Calculated properties

With PBEsol+DMFT, we obtain for a Fe2Pd6Ag(001) slab (space group #12) (7.6 Å film) a largest lasting moment of a d shell in the paramagnet of 3.128 μB and a largest instantaneous moment of a d shell of 3.199 μB.